First-principles data

compound  case  method  remark  298 K enthalpy referenced to the isolated reactants [kJ/mol]
post-reaction complex of the ligand exchange RhCl3 + In(CH3)3 → Rh(CH3)Cl2 + In(CH3)2Cl in the gas phase  spin multiplicity 1  r2SCAN-D4//ωB97X-D3(BJ)  not checked against measurements; a ground state's spin is unsure  -311.4
the reactant complex of the gas-phase ligand exchange Ir(acac)3 + AlH3 → IrH(acac)2 + AlH2(acac)  singlet; acac: acetylacetonate  PBE0-D3(BJ)//ωB97X-D3(BJ)  not checked against measurements  -86.6
reactant complex of the gas-phase reaction MoCp2 + Si(OH)2(OSiH3)2 → MoH(OSi(OH)(OSiH3)2)Cp2  triplet; second reactant: a molecular model of a geminal silanol; surface modeled: silica  PBE0-D3(BJ)//ωB97X-D3(BJ)  not checked against measurements  -44.3
the product complex of the gas-phase ligand exchange AlH2Cl + SiH4 → AlH3 + SiH3Cl  singlet  r2SCAN-D4//ωB97X-D3(BJ)  not checked against measurements  44.9
intermediate of the gas-phase reaction Ru(C2H5)Cp(CO)2 + C6H5OH → Ru(OC6H5)Cp(CO)2 + C2H6  singlet, whose only reacting bonds are the old Ru-C and the new H-C, off the path; second reactant: a molecular model of a phenolic hydroxyl; surface modeled: an oxidised carbon mask, or a resist  PW6B95-D3(BJ)//ωB97X-D3(BJ)  not checked against measurements  145.5
reactant complex of the gas-phase protolysis MoCp2Cl2 + HCl → MoCpCl3 + CpH  spin multiplicity 1  PBE0-D3(BJ)//ωB97X-D3(BJ)  not checked against measurements  -45.3